Calculated properties

| Compound | Symmetry | Functional | Result | expt. |
|---|---|---|---|---|
| LaY4Al2 | R-3m | r²SCAN | ε2 at 3 eV excluding the intraband (Drude) term 13; ε2 at 5 eV excluding the intraband (Drude) term 4.8 | - |
| YFeW2O8 | P-1 | r2SCAN+U | highest spin moment in any atom-centred sphere 3.34 Bohr magnetons | - |
| PtGaSi | P4/nmm | r²SCAN | ρλ figure of merit along the worst transport axis 15.5 ×10⁻¹⁶ Ω m² | - |
| Sc2PdGa2 | C2/m | r²SCAN | hyperbolic bandwidth 0.00 eV; absorptive part ε2 of the interband dielectric function averaged from 800 to 2500 nm 41 | - |
| TaVIr2 | P4/mmm | r²SCAN | magnetic moment 0.00 μB/atom | - |
| Nb5GaP2 | I4/mcm | r²SCAN | bulk modulus B0 195 GPa | - |
| RbKMo2N4 | I-4 | r²SCAN | dNN(Mo–N) 1.88 Å; dNN(K–N) 3.05 Å; dNN(Rb–N) 3.07 Å | - |
| ScTi2Al | Cmcm | r²SCAN | principal EFG component Vzz at the Sc site -2.05 ×10²¹ V/m²; electric field gradient asymmetry η at the scandium nucleus 0.91; Sc quadrupolar coupling constant CQ (absolute value) 10.9 MHz; highest-frequency Sc NQR line 2.13 MHz; principal EFG component Vzz at the Al site 3.44 ×10²¹ V/m²; electric field gradient asymmetry η at the aluminum nucleus 0.07 | - |
| EuIF | P4/nmm | r2SCAN+rVV10 | conduction-band density-of-states effective mass 0.67 m₀; conduction band effective density of states Nc at room temperature 1.4e+19 per cm³; energy of the next same-spin conduction band above the lowest conduction band 0.00 eV; exchange splitting between the conduction band minima of the two spin channels 0.35 eV; mdh* 48 m₀; 300 K effective density of valence-band states NV 8.4e+21 per cm³ | - |
| Ba2MgPt2 | Ibam | r²SCAN | ε2 at 3 eV excluding the intraband (Drude) term 9.7; ε2 at 5 eV excluding the intraband (Drude) term 5.0 | - |
| CaCu3V4O12 | R-3 | r2SCAN+U | elastic constant C15 -5.7 GPa | - |
| CaNi4Bi12 | Im-3 | r2SCAN+rVV10 | CIELAB lightness 83; a* value 1; b* 3; C* value in CIELAB color space 3 | - |
| Cu3Ag5 | P4mm | r²SCAN | absorptive part ε2 of the interband dielectric function averaged from 800 to 2500 nm 9.7 | - |
| AuIrF6 | P-1 | r2SCAN+rVV10 | magnetic moment 0.25 μB/atom | - |
| monoclinic gallium(II) telluride | C2/m | r2SCAN+rVV10 | CB effective mass mn* within the layers 0.24 m₀; conduction-band density-of-states effective mass 0.63 m₀; conduction band effective density of states Nc at room temperature 1.3e+19 per cm³; energy of the next conduction band above the lowest one 0.00 eV; effective hole mass 0.56 m₀; in-plane hole mass 0.89 m₀ | hole mass 1.34 m_e (monoclinic) |
| RbPbNbS4 | P21/m | r²SCAN | r2SCAN band gap without spin-orbit coupling 2.40 eV | - |